DFT results

bare GaAs(111)B surface in its (2×2) phase, reaction SiH4(g) → SiH3* + H* (dissociative adsorption) at two atoms of one trimer (bare As and bare As), A = 1.66 nm² per surface cell
functional: r²SCAN+rVV10
remark: this method missed its lab check on barriers; a lower path may exist
surface reaction barrier from the adsorbed reactant, E_act: 1.95 eV
saddle-point energy relative to the separated reactants: 1.72 eV
energetic span δE, max(E_j − E_i) with state j after state i: 1.95 eV

amorphous ZrF₄, reaction Zr(acac)3* + F* → Zr vacancy + ZrF(acac)3(g) at a top Zr atom (originally bonded to 6 F), surface area of 1.39 nm² per cell
functional: rev-vdW-DF2//r²SCAN+rVV10
remark: not checked against measurements; a state may be metastable; crowded by its periodic images; one site of one small amorphous model
E_des(etch product): 2.49 eV

a regular Si-O bond near the interface of amorphous Al2O3 on amorphous SiO2, 0.4 Å into the amorphous Al2O3 from interface 1, total charge 0, reaction: among the atoms of Si-O + a free H atom, a step that breaks Al-O, Al-O and Al-O and forms Al-O and O-H
functional: r²SCAN + transition-state theory with a kT/h prefactor
remark: one path at one site in one model; a more direct path may be much lower; not checked against measurements
log10 of the ZPE-corrected forward rate constant in s⁻¹ at 125 °C: -9.1
log10 of the ZPE-corrected forward rate constant in s⁻¹ at 400 °C: 0.1
log10(k_rev/s⁻¹) with zero-point energy correction at 125 °C: 9.5
log10(k_rev/s⁻¹) with zero-point energy correction at 400 °C: 11.1

SiH₂Cl₂* → SiH₂Cl* + Cl* step on TaSi₂(101̄2) with Si termination and 9.2 Cl per nm² preadsorbed, in-plane cell area 1.53 nm²
functional: rev-vdW-DF2
remark: this method missed its lab check on clean surfaces' barriers; the surface itself rearranges; the layer rearranges into a lower form than its reference; it may split as it lands; the layer has a lower arrangement that the search missed; counts from the reactant's rearranged layer; the top may be too high, as its layer is in a higher form than the reactant's; may include a further rebuilding of the surface; the layer is metastable; only an estimate, as no saddle converged
E_TS − E_IS, with the adsorbed reactant as initial state: 2.75 eV